Calculated properties

Crystal, Space group, Case, Method, Remark, ΔE_sub [eV]
Sc₂Sn₃Bi, "I4₁/amd, tetragonal", "Ge incorporated on the Sn sublattice (GeSn) (next to 2 Bi, 6 Sc and 4 Sn), 1/12 substitution", DFT-PBEsol, doubtful: it relaxed to a cell whose proportions differ from the given one's by over 8%, 0.12
MnGa₂O₄, "I-4, tetragonal", "Sn incorporated on the Ga sublattice (SnGa) (site 2 of 2), 1/10 substitution", DFT-PBEsol, -, 2.16
AlN, "Fm-3m, cubic", "Cr incorporated on the Al sublattice (CrAl), 1/27 substitution", r²SCAN+rVV10, -, 1.40
Sc3FeSi3, C2/m, "Co substituting for Fe, 1 in 6", DFT-r2SCAN, -, -0.69
SrPtGa, "P6₃/mmc, hexagonal", "Cd incorporated on the Ga sublattice (CdGa), 1/8 substitution", DFT-r2SCAN, -, 0.69
TiO₂-II, -, "As incorporated on the Ti sublattice (AsTi), 1/8 substitution", DFT-HSE06, -, 7.40
In₂AlP₃, "C222₁, orthorhombic", "Hg incorporated on the In sublattice (HgIn) (site 1 of 2), 1/8 substitution", DFT-HSE06, doubtful: it includes the strain energy of another functional's geometry, 2.00
Y₄PtSe₂S, "P2/m, monoclinic", "Hf incorporated on the Y sublattice (HfY) (next to 2 Pt, 1 S and 3 Se), 1/16 substitution", DFT-r2SCAN, -, 1.44
In₂PSb, "Pm, monoclinic", "Pb incorporated on the In sublattice (PbIn) (site 4 of 6), 1/12 substitution", rev-vdW-DF2, -, 0.97
6R-TaS₂, -, "Lu incorporated on the Ta sublattice (LuTa) (site 1 of 2), 1/8 substitution", mBEEF, doubtful: it includes the strain energy of another functional's geometry, -1.63
RbK₂SbBr₆, "R3, rhombohedral", "S incorporated on the Br sublattice (SBr) (site 2 of 2), 1/18 substitution", PET-OMat-S (machine-learned potential), -, 2.23
ScInSe₂, "R3m, rhombohedral", "Br incorporated on the Se sublattice (BrSe) (site 2 of 2), 1/14 substitution", PET-MAD-S 1.6 (machine-learned potential), -, -0.29